1. InGaZnO<sub>4</sub> (amorphous), O atom (bonded to 1 In, 1 Ga and 1 Zn; 3.21 Å from the defect) at an O vacancy holding one H (charge -1; as H on metal; the missing O was bonded to 3 In and 1 Ga; nearest metals Ga at 1.5 Å, Zn at 1.9 Å, Ga at 2.2 Å, Zn at 3.2 Å and Ga at 3.3 Å): LAK on r²SCAN geometries (remark: such values missed their lab check; a learned potential made the glass; metals trap two of the electrons, and in HSE06 such forms are almost never as stable as charge +1; the sign means little, as η is near 1) ¹⁷O C_Q -5.01 MHz